DFT results

formula	symmetry	case	method	result
yttrium oxyhydroxide	P2₁/m	(1 0 0) facet, top layer H, then 2 O, from the bulk band edges	HSE06	electron affinity 0.2 eV
Ti2FeSi2	C2/m	-	r2SCAN	net spin moment 0.0 μB/atom